SrCd(CO3)2 (space group R-3) by HSE06 hybrid DFT → theoretical band gap 5.47 eV